Computed values

RPBE//rev-vdW-DF2 gives the bond scission of adsorbed RuCl(CO)₃ that gives Ru(CO)₃* and Cl* on ruthenium (0001) (remark: this method puts whole depositions too far uphill) an energy of reaction with all species adsorbed separately of -0.20 eV.
RPBE predicts that bulk diffusion of Cu in fcc Au (remark: the same calculation in r2SCAN missed its lab check) has a migration energy of the substitutional copper–gold vacancy complex of 0.49 eV.
PBEsol ΔSCF on r²SCAN+rVV10 geometries gives a surface Ru atom (bonded to H, 6 Al and 4 Ru; level with the adsorbate-free surface's top heavy atom; one of 2 alike) beside intact adsorbed Zr(NMe2)4 on clean (110) surface of RuAl (coverage 1.00 × 10¹⁴ cm⁻²) (remark: its lab check passed, but had no case like this) a ΔEB(Ru 3d5/2) relative to the substrate line of -0.10 eV.
PBEsol on rescaled r²SCAN geometries predicts that one additional C atom incorporated in an amorphous Ru₅₀Ta₅₀ matrix (avg. over cells, w/o ZPE) (remark: not checked against measurements; for H in metallic glasses such barriers are mostly above the measured ones; a learned potential made the glass) has an activation energy of permeation (per atom, from diamond) of 1.02 eV and a diffusion energy barrier of 1.95 eV.